First-principles data

crystal	space group	case	method	remark	result
AlInCu2O4	P2/m, #10	-	PBEsol+D3(BJ)	-	mh* (harmonic average over directions) 1.104 m0
CdAuKS2	P2/c, #13	[100] axis strained uniaxially by -0.5%	DFT-HSE06	-	distance from S to its farthest first-shell neighbor 2.619 angstrom; average transverse strain 0.131 %
GeSi6C3	R3m	at 4.5 GPa	rev-vdW-DF2	-	cell volume per atom 13.3 Å³/atom
Sn2Ag2SiGeSe8	C2, #5	under biaxial strain of -3% in the (010) plane	vdW-DF2	-	calculated bandgap 0.00 eV
ScSeO	P-1, #2	-	DFT-PBEsol	doubtful: the k-mesh, or the interpolation on it, may be too coarse	modulus of rigidity (Hill average) 33.37 GPa; Young's modulus E in the Hill approximation 77.19 GPa
Cu4PtCo3	P2/m, #10	-	PBEsol+DMFT	-	maximum long-time d-shell magnetic moment in the paramagnetic phase 1.291 μB; largest instantaneous d-shell magnetic moment 1.759 μB; ratio of the quasiparticle effective mass to the band mass 3.690
TiSnPb2O6	P4/mmm, #123	-	SevenNet-0+D3(BJ) (machine-learned potential)	without LO-TO splitting	highest optical phonon frequency at Γ 742 cm⁻¹
InFeMnV	F-43m, #216	-	DFT-PBEsol	doubtful	elastic Debye temperature θD 436.2 K